PBE+D3(BJ) gives trigonal MoVS2Te2 in P3m1, trigonal a density of 6.442 g/cm³, a mean distance to the nearest neighbour of 2.485 Å, a lattice constant a of 3.326 Å, a lattice constant c of 12.54 Å and a mean distance from Te to its 3 nearest neighbours of 2.702 Å. PET-OMat-S (machine-learned potential) predicts that BAlAs2 in P3m1 has a volume of 18.7 Å³ per atom.